- ZnBe₂Se₃ (space group Cc, No. 9): HSE computed band gap Eg 3.53 eV
- Ti₄MoCo (space group P-3m1, No. 164): r²SCAN computed band gap Eg 0.00 eV
- Zr₂Ir₃Si₅ (space group Ibam, No. 72): HSE computed band gap Eg 0.00 eV
- double perovskite Ba₂ZnWO₆: HSE computed band gap Eg 4.51 eV